First-principles data

| formula | symmetry | case | functional | result |
|---|---|---|---|---|
| ordered In$_{0.75}$Ga$_{0.25}$S | - | freestanding sheet | r2SCAN meta-GGA | highest zone-centre vibration of the computed cell 333.5 cm⁻¹; energy of mixing from GaS and InS as such sheets 18.62 meV/atom |
| Mn$_3$MgLi$_2$O$_8$ | R$\bar{3}$m | $\mathrm{V_{O}}^{0}$ (next to 1 Li and 3 Mn), 28-atom cell | WC | net spin moment of the cell 18 μB; largest spin moment on one atom 2.427 μB |
| ordered Cs$_{0.25}$Rb$_{0.75}$GaS$_2$ | C2 | - | PET-OMat-S (machine-learned potential) | bulk modulus 14 GPa |
| ordered W$_{0.5}$Mo$_{0.5}$Te$_{1.5}$Se$_{0.5}$ | - | freestanding sheet | DFT (PBEsol) | energy of mixing from WMoSe4 and WMoTe4 as such sheets 13.01 meV/atom |